Simulation summary

baddeleyite (ZrO₂), substitutional Ga on the Zr site neighboring substitutional N on the O site (Ga(Zr)–N(O)), charge +3, spin 1/2, on the O site with 3 Zr at a mean 2.09 Å, about C1 symmetry, nucleus: Zr with 7 O at 2.07 to 2.31 Å, 3.26 Å from the atom with the most spin
functional: PBEsol on HSE06 geometries
remark: the isotropic part lacks core polarization
Zr-91 spin-dipolar hyperfine constant A_dip (A∥ = A_iso + 2A_dip): -3.81 MHz

ZrHfO₄ [#7], substitutional Co on the Hf site (Co(Hf)), polar orthorhombic phase, Hf and Zr in alternate (001) planes, charge -3, spin 1, about C1 symmetry, nucleus: Zr with 7 O at 1.97 to 2.29 Å, 3.15 Å from the atom with the most spin
functional: PBEsol on HSE06 geometries
remark: hardly checked against measurements for such a metal; the isotropic part lacks core polarization
Zr-91 spin-dipolar hyperfine constant A_dip (A∥ = A_iso + 2A_dip): 0.88 MHz

tetragonal ZrSiO₄ [#141], substitutional Al on the Si site neighboring the O vacancy (Al(Si)–V(O)), charge 0, spin 1/2, about Cs symmetry, nucleus: Zr with 7 O at 2.09 to 2.23 Å, 3.07 Å from the atom with the most spin
functional: HSE06
remark: the isotropic part lacks core polarization
Zr-91 spin-dipolar hyperfine constant A_dip (A∥ = A_iso + 2A_dip): -6.08 MHz